crystal  system  theory  remark  result
the reaction CH3N(CH)CH3* → CH3N(C)CH3* + H* on Ru(0001)  -  harmonic transition-state theory on RPBE//rev-vdW-DF2  -  log10 kf(200 °C) in s⁻¹ 13.0; log10 kf(300 °C) in s⁻¹ 13.1; log10 kf(400 °C) in s⁻¹ 13.1; log10 of the reverse rate constant in s⁻¹ at 300 °C, per site at unit coverages 5.6
reaction Mo((CH3)3CN)2(N(CH3)2)2* → Mo(CH3C(CH2)(CH3)N)((CH3)3CN)(N(CH3)2)2* + H* on Mo(110) precovered with 9.1 H per nm²  A = 1.75 nm²  harmonic transition-state theory on rev-vdW-DF2  this method missed its lab check on clean surfaces' barriers; may be too fast, as any rise to the separated fragments isn't counted  log10 kf(200 °C) in s⁻¹ 4.0; log10 kf(300 °C) in s⁻¹ 5.5; log10 kf(400 °C) in s⁻¹ 6.5; log10 of the probability of reaction per impinging gas molecule at 300 °C, provided the layer does not block it 0.0